Simulation summary

| Compound | Case | Functional | Remark | Result |
|---|---|---|---|---|
| the aqueous oxidation of the Si-Ge bond of SiH2(GeH3)-GeH3 (a cluster model of SiGe) by H2O2 | 1 further explicit water, etchant at 1 mol/L, an alternative to the lowest path found, multistep oxidation | ωB97M-V/C-PCM//B3LYP-D4 | this method missed its lab check; ωB97M-V's barriers for Ge and SiGe are far above those from measured etch rates | Gibbs energy barrier at 25 °C (largest rise from the reactants or any minimum reached first) 154.1 kJ/mol |
| wet-etch step in which aqueous OH⁻ with N(CH₃)₄⁺ cleaves the Ge-Ge bond of GeH(GeH₃)₂-GeH₃ (cluster model of Ge) | direct reaction with 1 M pre-associated etchant without forming an adduct, 3 extra explicit solvent waters | LC-ωPBE-D3(BJ)/SMD//B3LYP-D4 | this method missed its lab check; ωB97M-V's barriers for Ge and SiGe are far above those from measured etch rates | Gibbs energy barrier at 25 °C (largest rise from the reactants or any minimum reached first) 110.3 kJ/mol; log10 of the Eyring rate per bond in s⁻¹ (25 °C, 1 mol/L of preassociated etchant) -6.5 |
| aqueous-phase oxidation of GaCl₂(H₂O)-SbH₂ (a model cluster for GaSb) with Br₂ at the Ga-Sb bond | 3 extra explicit H2O, [etchant] = 1 M, multistep oxidation pathway | ωB97M-V/C-PCM//B3LYP-D4 | this method missed its lab check; a deeper minimum may come first, from which it would be higher; rough, as its top isn't a saddle; the metal has fewer neighbors than in many solids, so may react far more easily than its film; the metal may hold too few waters; ωB97M-V's barriers on metals are below measured ones | Gibbs energy barrier at 25 °C (largest rise from the reactants or any minimum reached first) 4.8 kJ/mol; log10 of the Eyring rate per bond in s⁻¹ (25 °C, 1 mol/L of etchant) 12.0 |
| wet-etch step in which HF in water breaks the Si-O bond of the SiO₂ cluster model Si(OH)₂F-OSi(OH)₃ | 2 additional explicit water molecules, 1 M etchant, associative mechanism | r2SCAN-D4/SMD//B3LYP-D4 | this method missed its lab check | Gibbs energy barrier at 25 °C (largest rise from the reactants or any minimum reached first) 32.9 kJ/mol; log10 of the Eyring rate per bond in s⁻¹ (25 °C, 1 mol/L of etchant) 7.0 |
| the aqueous cleavage of the Si-O bond of Si(OSiH3)(CH3)2-OSiH3 (a cluster model of a low-k organosilicate) by HF with H3PO4 | 3 further explicit waters, etchant at 1 mol/L, its parts already together, associative path | LC-ωPBE-D3(BJ)/SMD//B3LYP-D4 | this method missed its lab check | Gibbs energy barrier at 25 °C (largest rise from the reactants or any minimum reached first) 83.6 kJ/mol; log10 of the Eyring rate per bond in s⁻¹ (25 °C, 1 mol/L of preassociated etchant) -1.9 |
| silicon–hydrogen bond cleavage by the OH⁻ ion in water for silicon modeled as a Si(SiH₃)₃-H cluster | no extra explicit waters, [etchant] = 1 mol/L, by an associative mechanism | ωB97M-V/C-PCM//B3LYP-D4 | this method missed its lab check; with so few waters the barrier may be far off | Gibbs energy barrier at 25 °C (largest rise from the reactants or any minimum reached first) 44.4 kJ/mol; log10 of the Eyring rate per bond in s⁻¹ (25 °C, 1 mol/L of etchant) 5.0 |
| aqueous cleavage of the Si-C bond of SiF3-CH2SiH3 (a cluster model of SiC or SiCO) by water (helped by NH3) | 3 additional explicit water molecules, 1 M etchant, associative mechanism | r2SCAN-D4/SMD//B3LYP-D4 | this method missed its lab check | Gibbs energy barrier at 25 °C (largest rise from the reactants or any minimum reached first) 121.9 kJ/mol; log10 of the Eyring rate per bond in s⁻¹ (25 °C, 1 mol/L of etchant) -8.6 |
| aqueous oxidation of the Si-Sb bond of SiF3-SbH2 (a cluster model of antimony-doped silicon) by H2O2 | 3 extra explicit H2O, [etchant] = 1 M, multistep oxidation pathway | PBE0-D3(BJ)/SMD//B3LYP-D4 | this method missed its lab check | Gibbs energy barrier at 25 °C (largest rise from the reactants or any minimum reached first) 42.9 kJ/mol; log10 of the Eyring rate per bond in s⁻¹ (25 °C, 1 mol/L of etchant) 5.3 |
| germanium-silicon bond oxidation by an aqueous etchant of H₂O₂ plus HCl in the GeH₃-SiH₃ cluster used to model SiGe | 1 mol dm⁻³ preassociated etchant, 3 further water molecules treated explicitly, oxidation in one elementary step | PBE0-D3(BJ)/SMD//B3LYP-D4 | this method missed its lab check; another saddle is lower in this method; ωB97M-V's barriers for Ge and SiGe are far above those from measured etch rates | Gibbs energy barrier at 25 °C (largest rise from the reactants or any minimum reached first) 130.2 kJ/mol; log10 of the Eyring rate per bond in s⁻¹ (25 °C, 1 mol/L of preassociated etchant) -10.0 |
| aqueous cleavage of the Hf-N bond of Hf(NH2)3-NHHf(NH2)3 (a cluster model of a nitrogen-rich nitride of Hf) by F⁻ | microsolvated by 3 additional H2O, etchant at 1 M, associative route (new group binds the metal first), not the lowest identified | r2SCAN-D4/SMD//B3LYP-D4 | this method missed its lab check; rough, as a constrained structure stands in for a saddle; the metal has fewer neighbors than in many solids, so may react far more easily than its film; the metal may hold too few waters; ωB97M-V's barriers on metals are below measured ones; forms with a further bridge, which can be much lower, were left out | Gibbs energy barrier at 25 °C (largest rise from the reactants or any minimum reached first) 54.0 kJ/mol |
| the aqueous cleavage of the Si-N bond of SiF3-NHSiH3 (a cluster model of silicon nitride) by HF | 4 further explicit waters, etchant at 1 mol/L, associative path | ωB97M-V/SMD//B3LYP-D4 | this method missed its lab check; ωB97M-V's Si-N barriers are far below those from measured etch rates | Gibbs energy barrier at 25 °C (largest rise from the reactants or any minimum reached first) 45.9 kJ/mol; log10 of the Eyring rate per bond in s⁻¹ (25 °C, 1 mol/L of etchant) 4.7 |
| acidic In–As hydrolysis (cluster: In(OH)₂(H₂O)-AsH₂, model for: InAs, etchant: aq. H₃O⁺) | no added explicit waters, c(etchant) = 1 mol dm⁻³, via hydrolysis | r2SCAN-D4/SMD//B3LYP-D4 | this method missed its lab check; the metal has fewer neighbors than in many solids, so may react far more easily than its film; the metal may hold too few waters; with so few waters the barrier may be far off; ωB97M-V's barriers on metals are below measured ones | Gibbs energy barrier at 25 °C (largest rise from the reactants or any minimum reached first) 108.9 kJ/mol; log10 of the Eyring rate per bond in s⁻¹ (25 °C, 1 mol/L of etchant) -6.3 |
| the aqueous oxidation of the Si-Si bond of SiH2(OH)-SiH3 (a cluster model of silicon) by H2SO5 | 3 further explicit waters, etchant at 1 mol/L, its parts already together, multistep oxidation | ωB97M-V/C-PCM//B3LYP-D4 | this method missed its lab check | Gibbs energy barrier at 25 °C (largest rise from the reactants or any minimum reached first) 97.4 kJ/mol; log10 of the Eyring rate per bond in s⁻¹ (25 °C, 1 mol/L of preassociated etchant) -4.3 |
| reaction of the HF₂⁻ anion with Ge(OH)₃–OGe(OH)₃ (model compound for GeO₂) that cleaves the Ge–O linkage in water | no extra explicit waters, [etchant] = 1 mol/L, by an associative mechanism | ωB97M-V/SMD//B3LYP-D4 | this method missed its lab check; the vibrations don't confirm a saddle; with so few waters the barrier may be far off | Gibbs energy barrier at 25 °C (largest rise from the reactants or any minimum reached first) 32.9 kJ/mol; log10 of the Eyring rate per bond in s⁻¹ (25 °C, 1 mol/L of etchant) 7.0 |
| wet-etch step in which HF in water breaks the Cd-Se bond of the CdSe cluster model Cd(OH)(H₂O)₂-SeH | 3 additional explicit water molecules, 1 M etchant, direct pathway without an adduct, not the lowest path found | PBE0-D3(BJ)/SMD//B3LYP-D4 | this method missed its lab check; the metal has fewer neighbors than in many solids, so may react far more easily than its film; the metal may hold too few waters; ωB97M-V's barriers on metals are below measured ones | Gibbs energy barrier at 25 °C (largest rise from the reactants or any minimum reached first) 75.8 kJ/mol |
| the aqueous cleavage of the B-O bond of B(OH)2-OSi(OH)3 (a cluster model of borosilicate glass) by water | 1 further explicit water, in pure water, associative path | DLPNO-CCSD(T)/CBS//B3LYP-D4 plus ωB97M-V/SMD solvation | this method missed its lab check | Gibbs energy barrier at 25 °C (largest rise from the reactants or any minimum reached first) 91.8 kJ/mol; log10 of the Eyring rate per bond in s⁻¹ (25 °C, in pure water) -3.3 |
| wet-etch step in which H₃PO₄ in water breaks the Ta-O bond of the Ta₂O₅ cluster model TaO(OH)₂-OTaO(OH)₂ | 6 additional explicit water molecules, 1 M etchant, pathway in which the metal first binds the incoming group | ωB97M-V/C-PCM//B3LYP-D4 | this method missed its lab check; the metal has fewer neighbors than in many solids, so may react far more easily than its film; the metal may hold too few waters; ωB97M-V's barriers on metals are below measured ones; forms with a further bridge, which can be much lower, were left out | Gibbs energy barrier at 25 °C (largest rise from the reactants or any minimum reached first) 79.1 kJ/mol; log10 of the Eyring rate per bond in s⁻¹ (25 °C, 1 mol/L of etchant) -1.1 |
| the aqueous cleavage of the Si-O bond of Si(OSiH3)F2-OSiH3 (a cluster model of SiO2) by acid hydrolysis with H3O⁺ | 1 further explicit water, etchant at 1 mol/L, an alternative to the lowest path found, associative path | PBE0-D3(BJ)/SMD//B3LYP-D4 | this method missed its lab check; with so few waters the barrier may be far off | Gibbs energy barrier at 25 °C (largest rise from the reactants or any minimum reached first) 113.0 kJ/mol |
| the aqueous cleavage of the Si-O bond of Si(CH3)(OH)2-OSi(OH)3 (a cluster model of a low-k organosilicate) by HO2⁻ (keeping its O-O bond) | 3 further explicit waters, etchant at 1 mol/L, associative path | LC-ωPBE-D3(BJ)/SMD//B3LYP-D4 | this method missed its lab check | Gibbs energy barrier at 25 °C (largest rise from the reactants or any minimum reached first) 73.5 kJ/mol; log10 of the Eyring rate per bond in s⁻¹ (25 °C, 1 mol/L of etchant) -0.1 |
| Si-Si bond cleavage in SiH(OSiH₃)₂-SiH₃ (a cluster model of the native oxide on silicon) by NH₂O⁻ in aqueous solution | 3 additional explicit water molecules, 1 M etchant, associative mechanism | ωB97M-V/SMD//B3LYP-D4 | this method missed its lab check | Gibbs energy barrier at 25 °C (largest rise from the reactants or any minimum reached first) 33.3 kJ/mol; log10 of the Eyring rate per bond in s⁻¹ (25 °C, 1 mol/L of etchant) 7.0 |
| the aqueous oxidation of the Ge-Si bond of GeH3-SiH3 (a cluster model of SiGe) by H2O2 with NH3 | 3 further explicit waters, etchant at 1 mol/L, its parts already together, an alternative to the lowest path found, one-step oxidation | ωB97M-V/C-PCM//B3LYP-D4 | this method missed its lab check; ωB97M-V's barriers for Ge and SiGe are far above those from measured etch rates | Gibbs energy barrier at 25 °C (largest rise from the reactants or any minimum reached first) 96.9 kJ/mol |
| the aqueous cleavage of the Ge-O bond of Ge(OH)3-OGe(OH)3 (a cluster model of GeO2) by acid hydrolysis with H3O⁺ | 4 further explicit waters, etchant at 1 mol/L, associative path | r2SCAN-D4/SMD//B3LYP-D4 | this method missed its lab check; probably too high, as the hydronium must stay beside the bond | Gibbs energy barrier at 25 °C (largest rise from the reactants or any minimum reached first) 37.8 kJ/mol; log10 of the Eyring rate per bond in s⁻¹ (25 °C, 1 mol/L of etchant) 6.2 |
| the aqueous oxidation of the Si-Si bond of Si(OH)3-SiH2BH3⁻ (a cluster model of boron-doped silicon) by peracetic acid | 3 further explicit waters, etchant at 1 mol/L, an alternative to the lowest path found, one-step oxidation | ωB97M-V/SMD//B3LYP-D4 | this method missed its lab check | Gibbs energy barrier at 25 °C (largest rise from the reactants or any minimum reached first) 95.4 kJ/mol |
| Si-H scission by F⁻ (aq., SiH(SiH₃)₂-H cluster for Si) | 6 additional explicit water molecules, 1 M etchant, associative mechanism | r2SCAN-D4/SMD//B3LYP-D4 | this method missed its lab check | Gibbs energy barrier at 25 °C (largest rise from the reactants or any minimum reached first) 94.9 kJ/mol; log10 of the Eyring rate per bond in s⁻¹ (25 °C, 1 mol/L of etchant) -3.8 |